DFT results

Hf4ZnGa in P4/mcc, Tl substituting for Ga, 1 in 4 / r2SCAN+SOC (remark: doubtful: it includes the strain energy of another functional's geometry) / substitution energy E_sub 1.6 eV
ScInAl in P-6m2, (11-20) facet, 7.0 Å film / DFT (PBEsol) (remark: doubtful) / near-Fermi-level density of states (DOS, window half-width ≈ 0.2 eV) 0.739 states/eV per atom
ScCoBN in P4/nmm, (100) facet, 9.9 Å film / DFT (LDA) (remark: doubtful: it includes the strain energy of another functional's geometry) / surface energy per unit area 2.8 J/m2
Sr4HgPb2 in R-3m, (11-20) facet, 8.5 Å film / rev-vdW-DF2 (remark: doubtful: the gap is so narrow that the bands may be crossed or inverted) / calculated lowest direct bandgap 0.024 eV
BaMoF6 in R-3m, (11-20) facet, 3.7 Å film / DFT (r2SCAN) / average nearest-neighbour interatomic distance 2.044 Å / film thickness t from the outermost nuclear positions 2.630 Å / closest atom–atom distance 1.939 Å
LuZnSn2 in P4/nmm, (100) facet, 4.3 Å film / hybrid DFT (HSE06) (remark: doubtful: it includes the strain energy of another functional's geometry) / surface energy per unit area 0.8 J/m2
Au2Ag3Cu2 in Cmmm / SOGGA / near-Fermi-level density of states (DOS, window half-width ≈ 0.2 eV) 0.291 states/eV per atom
SrRu2O6 in P-31m / PBEsol+DMFT / max. long-lived d moment (PM state) 0.797 μ_B / instantaneous d-shell moment (maximum over sites) 1.862 μ_B / mass enhancement m*/m 1.933
NbVO5 in P2_1/m, Ta atom occupying a vanadium lattice site, 25% Ta / DFT (r2SCAN) / calculated largest Eg near the Fermi energy 2.022 eV / calculated E_LUMO − E_HOMO 2.022 eV
DyNi4Cd in F-43m / DFT (r2SCAN) (remark: not the ground state) / near-Fermi-level density of states (DOS, window half-width ≈ 0.4 eV) 1.362 states/eV per atom / spin polarization P close to the Fermi level -59.52 % / highest spin magnetic moment among all atomic sites 4.672 μ_B
Sc3Cu2In in P4/mmm / DFT (PBEsol) / mean atomic volume 18 Å3/atom
VNb2TaC4 in R-3m, Ge atom occupying a C lattice site (next to 3 Nb and 3 Ta), 1 in 16 / hybrid DFT (HSE06) / near-Fermi-level density of states (DOS, window half-width ≈ 0.4 eV) 0.302 states/eV per atom
Mg4LaGa3 in P4/mmm, neutral Ga vacancy defect (9-fold site), 32-atom cell / vdW-DF-C09 / near-Fermi-level density of states (DOS, window half-width ≈ 0.4 eV) 0.404 states/eV per atom
antiperovskite Ca3SnO, Cl atom occupying an O lattice site, 1 in 7 / DFT (r2SCAN) (remark: doubtful) / substitution energy E_sub 4.0 eV
Ba5Mg4In4 in C2/m, (101) facet, 14.1 Å film / DFT (PBEsol) / near-Fermi-level density of states (DOS, window half-width ≈ 0.2 eV) 0.853 states/eV per atom
Y2CrMnO6 in P2_1/c, (010) facet, 5.6 Å film / HSEsol (remark: not the ground state) / ionisation energy 5.7 eV
ScZn2 in P6_3/mmc / vdW-DF-C09 / calculated band gap 0.0 eV
Zn3MoN4 in Pmn21, In substituting for Zn (site 2 of 2), 1 in 12 / DFT (LDA) / calculated largest Eg near the Fermi energy 2.116 eV / calculated E_LUMO − E_HOMO 0.000 eV
MgMoO4 in C2/c / r2SCAN+D3(BJ) / electron effective mass m* 2.61 m_e
rhombohedral Al4C3 in R-3m, Bi substituting for Al (site 1 of 2), 1 in 28 / SOGGA / substitution energy E_sub 6.2 eV
W2Ir9Pd in P4/mmm / hybrid DFT (HSE06) / near-Fermi-level density of states (DOS, window half-width ≈ 0.4 eV) 0.440 states/eV per atom
Ga2SeSTe in Cc / WC / calculated band gap 1.7 eV
In3Al2P3Sb2 in Cm, neutral P vacancy defect (next to 1 Al and 3 In), 30-atom cell, from the pure elements / DFT (PBEsol) / formation energy 2.6 eV
ZrPt2S6 in C2/m / HSE06+D3 / mean atomic volume 20 Å3/atom